Calculated properties

## EuCoRuSi2 (space group I-4m2)
SevenNet-l3i5 (machine-learned potential) results
Debye temperature (elastic): 349.0 K